Compound; System; Functional; Mean distance to the nearest neighbour [Å]; Height between the outermost atoms [Å]; Mean distance from the Pb site to its 4 nearest neighbours [Å]
O3Pb2Zn; sheet, lattice fixed to that of ZnSn2O3; PBE; 2.151; 2.510; 2.321